Computed values

crystal & space group & theory & result \\
\hline
In2Al2N3P & Pmm2 & PBEsol & electronic DOS in a window of about ±0.2 eV centered on the Fermi energy 0.083 states/eV per atom \\
LiCdAuSn & F-43m & PBEsol & electronic DOS in a window of about ±0.2 eV centered on the Fermi energy 0.251 states/eV per atom; mean magnitude of the group velocity on the Fermi surface 10.19 10⁵ m/s; Hill shear modulus 10.70 GPa; Young's modulus (Voigt–Reuss–Hill average) 30.60 GPa; elastic stiffness c11 74.66 GPa; elastic stiffness c12 72.37 GPa \\